1. Cu3CrS4 (I-42m, #121): r2SCAN meta-GGA mean Bader charge (Cu) 0.62 e, mean Bader charge (Cr) 1.35 e, mean Bader charge (S) -0.80 e
2. Ag3Au4Al2 (C2/m): r2SCAN meta-GGA unscreened plasma energy of free electrons 7.35 eV, least unscreened plasma energy over polarisations 5.71 eV, plasmonic quality −ε1/ε2 at 633 nm 1.0, sunlight absorbed by an opaque piece 24 %, daylight through a 10 nm film 28 %, width of hyperbolic range 0.00 eV
3. CeCmZr2O7 (Imma): r²SCAN+U shifted to the HSE06 gap refractive index at long wavelengths 2.04, electronic permittivity 4.18, refractive index at 589 nm 2.08, birefringence at long wavelengths 0.005, birefringence at 589 nm 0.008, Abbe number 37
4. Ga4Al2Sn (P-1): r2SCAN meta-GGA states at the Fermi level 0.37 per eV per atom
5. Gd (R-3m): r2SCAN meta-GGA mean Bader basin volume (Gd) 34.3 Å³
6. Ag4Au5 (I4/mmm): r2SCAN meta-GGA electrons per atom (filled shells, Ag 4d) 9.9, band centre from the Fermi level (filled shells, Ag 4d) -4.63 eV, electrons per atom (filled shells, Au 5d) 9.8, band centre from the Fermi level (filled shells, Au 5d) -4.30 eV
7. Zr2PdGe2 (P4/mbm, #127): r2SCAN meta-GGA states at the Fermi level 0.54 per eV per atom
8. La3YSn12 (P4/mmm): r2SCAN meta-GGA electrons per atom (filled shells, Sn 5s) 1.5, band centre from the Fermi level (filled shells, Sn 5s) -7.09 eV, electrons per atom (filled shells, Sn 5p) 2.4, band centre from the Fermi level (filled shells, Sn 5p) -2.90 eV